Formula & Space group & System & Theory & Result & experiment \\
\hline
hexagonal PtS2 (platinum disulfide) & P63/mmc & - & r2SCAN+D3(BJ) & density 7.862 g/cm³; mean distance to the nearest neighbour 2.436 Å; lattice constant a 3.445 Å; lattice constant c 10.65 Å; shortest distance from Pt to another atom 2.436 Å & PtS2 (hexagonal, P-3m1): density = 7.85 g/cm³ (298 K) \\
trigonal ordered Cd0.5Zn0.5Se & P3m1 & [1-100]–[0001] shear strain: +3% & Stillinger-Weber (force field) & energy relative to the unstrained cell 1.714 meV/atom; shear stress 0.724 GPa & - \\
SiWO4 & Cmmm & - & DFT-PBEsol & energy of formation -2.35 eV per atom & - \\
demicheleite-(Cl) (BiSCl) & Pnma & -1% biaxial strain in the (001) plane & r2SCAN+D3(BJ) & mean electron mass 0.61 electron masses & - \\
PdNi9Al2 & P4/mmm & -3% biaxial strain in the (001) plane & EAM (force field) & volume 11.8 Å³ per atom & - \\
InGaTe2 & - & sheet & DFT-PBEsol & energy of formation -0.26 eV per atom & - \\
orthorhombic AlCu3 & Pmmn & -3% biaxial strain parallel to (001), zero out-of-plane strain & DFT (LDA) & density of states within about 0.2 eV of the Fermi level 0.289 states/eV per atom & - \\
tetragonal TiNbHf2O8 & P-42m & uniaxially strained by -1.6% along [001] & DFT-PBE & net moment 0.08 μB per atom & - \\
Cs2SnI6 & Fm-3m & - & HSE06+D3(BJ) & calculated smallest direct gap 0.741 eV & - \\
monoclinic ordered InGa0.5Al0.5S3 & Cm & - & DFT (LDA) & volume 20.2 Å³ per atom & - \\
CaCO3 & Pnma & +2% biaxial strain in the (010) plane & DFT-PBE & mean electron mass 1.40 electron masses & - \\
vacancy-ordered double perovskite rubidium hexabromostannate & Fm-3m & (001) plane strained biaxially by -2.25% & DFT-r2SCAN & mean electron mass 0.35 electron masses & - \\
monoclinic MoW2Ge3Si3 & Cm & (001) plane strained biaxially by +0.75% & DFT-PBE & density of states within about 0.2 eV of the Fermi level 0.156 states/eV per atom; energy relative to the unstrained cell 2.149 meV/atom; mean in-plane stress, positive in tension 3.260 GPa & - \\
K2HfF6 & Fm-3m & - & HSE06@PBE & calculated smallest direct gap 9.437 eV & - \\
cubic AuNa3O & Pm-3m & - & LDA (VWN) & calculated smallest direct gap 0.998 eV & - \\
NiO & P4/nmm & - & vdW-DF-C09 & density of states within about 0.4 eV of the Fermi level 0.839 states/eV per atom & - \\